First-principles data

r²SCAN predicts that InAl2N2As (Cm) has an a-axis lattice constant of 13.01 angstrom, a unit-cell parameter b of 3.511 angstrom and a lattice constant c of 8.527 angstrom. r²SCAN+rVV10 gives a Se_{Sn}× center in trigonal Sn₂PtSe₆ (P-31m) (27-atom supercell) an average outward breathing displacement of the defect's nearest neighbours of -0.022 angstrom and a maximum host-atom displacement Δr_max of 0.029 angstrom. PET-MAD-S 1.6 (machine-learned potential) gives a Va_{Pd}× center (site 2 of 2) in orthorhombic Pd₃Cu₃Sn₂ (Pmm2) (32-atom supercell, referenced to the pure elements) an energy of formation of 1.01 eV. GGA-PBEsol gives a Va_{Pd}× center (site 1 of 5) in tetragonal VCrPd₁₄ (P4/mmm) (32-atom supercell) an average outward breathing displacement of the defect's nearest neighbours of -0.029 angstrom and a maximum host-atom displacement Δr_max of 0.030 angstrom.